## Al1 La1 S1 Se1 (space group Pm)
PBEsol+D3 results
remark: doubtful: the cell and its end members may not have kept one structure
energy relative to the composition-weighted average of LaAlSe2 and LaAlS2 in their Pmn21 forms: 20.40 meV per atom

## ordered LaAlSe1.5S0.5 (space group Pm)
HSE06 results
remark: doubtful: the cell and its end members may not have kept one structure
energy relative to the composition-weighted average of LaAlSe2 and LaAlS2 in their Pmn21 forms: 9.353 meV per atom

## La2Al2SeS3 (space group Pm)
HISS results
remark: doubtful: the cell and its end members may not have kept one structure
energy relative to the composition-weighted average of LaAlSe2 and LaAlS2 in their Pmn21 forms: 10.47 meV per atom